Computed values

Task: estimate the MACE-MPA-0 (machine-learned potential) result for BiO₃Sc [P3m1].
Answer: formation energy from the elements -2.4 eV atom⁻¹

In the lab, O2Zr (baddeleyite, P21/c) shows a formation enthalpy of -1097.5 kJ/mol, or -3.7915 eV/atom (298.15 K).
Q: What does rSCAN give for rutile-type O₂Zr (remark: doubtful: it includes the strain energy of another functional's geometry)?
A: The formation energy from the elements is -3.7 eV atom⁻¹.

In experiments on HgO4S (Pmn21), the formation enthalpy is -707.5 kJ/mol (298 K).
Task: estimate the DFT-PBE result for HgO₄S [F4̄3m].
Answer: formation energy from the elements -0.8 eV atom⁻¹

Q: What does r²SCAN+rVV10 give for Mg₂O₆VY [Cc] (remark: doubtful: it includes the strain energy of another functional's geometry)?
A: The formation energy from the elements is -3.0 eV atom⁻¹.